- trigonal GaP (P3m1, No. 156), zinc at the gallium position, substituted fraction x = 1/18: SevenNet-0+D3(BJ) (machine-learned potential) substitution energy 0.56 eV
- orthorhombic Cu₂Sb₂Sr (Cmme, No. 67), silver at the copper position (5-fold site), substituted fraction x = 1/12: PBE substitution energy 0.14 eV
- Zn2SeTe (R3m), As substituting for Se, 1 in 7: PBEsol substitution energy 1.60 eV
- SnSiGe2 (P-4m2), Ga substituting for Sn, 1 in 8: WC (remark: doubtful: it includes the strain energy of another functional's geometry) substitution energy -0.19 eV
- orthorhombic PbSe (Cmcm, No. 63), bismuth at the selenium position, substituted fraction x = 1/12: PBEsol (remark: doubtful: it includes the strain energy of another functional's geometry) substitution energy 1.94 eV
- InGaPAs (R3m), Si substituting for As (next to 4 Ga), 1 in 8: SevenNet-l3i5+D3(BJ) (machine-learned potential) substitution energy 1.17 eV
- ScOs2 (P63/mmc), Hf substituting for Sc, 1 in 12: PBEsol substitution energy -0.07 eV
- monoclinic ordered CdS₀.₅Se₀.₅ (Pm, No. 6), arsenic at the selenium position (site 2 of 4), substituted fraction x = 1/8: PBE+D3 (remark: doubtful: it includes the strain energy of another functional's geometry) substitution energy 2.08 eV